First-principles data

compound, system, theory, remark, result
gaseous CCl2BrI⁺, "doublet, cation of: bromodichloroiodomethane", ωB97X-D3(BJ), the ion is at best metastable, Hirshfeld partial charge on carbon 0.01 e; Hirshfeld charge per Cl atom 0.11 e; Hirshfeld partial charge on bromine 0.27 e; Hirshfeld partial charge on iodine 0.50 e; net Hirshfeld spin population at the C site 0.02; Hirshfeld atomic spin population of each Cl 0.00
a-InGaZnO (In:Ga:Zn = 1:1:2), "O atom (neighbours Ga at 1.85 Å (which has 3 O), Zn at 2.00 Å (4 O), Zn at 2.12 Å (5 O), In at 2.26 Å (6 O); 3.03 Å from the defect) at an O vacancy (charge +1; the missing O was bonded to 2 In, 1 Ga and 1 Zn; nearest metals Ga at 1.9 Å, In at 2.1 Å, Zn at 2.5 Å, In at 2.7 Å and Ga at 3.0 Å)", DFT-r2SCAN, a learned potential made the glass; this form is never the stable one in HSE06, integrated s spin density within the atom's PAW sphere 0.004 electrons; np↑ − np↓ within the atomic PAW sphere 0.041 electrons
gaseous Sc(OH)2, name: dihydroxoscandium, ωB97M-V//ωB97X-D3(BJ), -, E(cation//cation) − E(cation//neutral) -0.14 eV; negative-ion energy change on relaxing from the neutral's geometry -0.02 eV
amorphous Al2O3 film surface with an areal OH density of 7.2/nm², "reaction OH* + imidazole → N2C3H3* + H2O, cell footprint 1.11 nm²", r2SCAN+rVV10, this method missed its lab check on barriers; one patch of a glass that a learned potential made; other bonds change too; the slab has a lower form, "ETS − EIS, with the adsorbed state as initial state (IS) 1.47 eV; saddle-point energy relative to the isolated reactants -0.09 eV"
amorphous AlOF, "reaction Al(CO)* + 3 F* → Al vacancy + AlF3(CO)(g) at a top Al atom (originally bonded to 4 F and 2 O), in a rebuilt form of the surface, 1.39 nm² cell", ωB97M-V//r2SCAN+rVV10, not checked against measurements; a state may be metastable; one site of one small amorphous model, energy change on desorption of the etch product 4.75 eV
a-InGaZnO (In:Ga:Zn = 2:2:1), "Zn atom (bonded to 4 O at 1.96 to 2.06 Å), pristine structure from quench run 2", r2SCAN with semicore states, such values missed their lab check; a learned potential made the glass, zinc-67 quadrupolar coupling C_Q 12.9 MHz
Br-covered Si(001)-2×1, "neutral As atom on Si's site, 2.36 nm² cell", HSE06-D3(BJ)//r2SCAN+rVV10, r2SCAN+rVV10 missed its lab check; its electronic state is in doubt, "E_seg(9→6), negative = favourable 0.02 eV; segregation energy from the ninth atomic layer to the top atomic layer, with that site's Br gone to the gas as ½ Br2 (negative if favourable) 0.42 eV"
H2O(a) + O(a) → 2 OH(a) step at the Al3Ti(110) surface terminated by Al atoms, -, rev-vdW-DF2, this method missed its lab check, activation energy Ea (reference: reactants adsorbed separately) 0.16 eV